Computed values

crystal, symmetry, functional, result
orthorhombic Al5InSc6, "Immm, orthorhombic", r2SCAN, elastic stiffness constant C44 91.6 GPa; elastic stiffness constant C55 11.5 GPa; elastic stiffness constant C66 91.9 GPa
orthorhombic FeInMgO4, "Imma, orthorhombic", r2SCAN+U, "pressure coefficient of the band gap dE_g/dP 7.5 meV/GPa; theoretical band-gap deformation potential dE_g/d ln V -1.26 eV; theoretical direct band gap deformation potential ∂Eg,dir/∂ln V -1.36 eV; fractional change in magnetic moment per fractional change in volume 0.02; modulus of hydrostatic compression 169 GPa"